First-principles data

With DFT (r2SCAN), we obtain for CuF₄Tl₂ [C2/m] a largest atomic magnetic moment of 0.74 Bohr magnetons, a saturation magnetic polarisation Js of 0.00 T and an energy of the lowest non-ferromagnetic order relative to the ferromagnetic state of -5 meV per magnetic atom.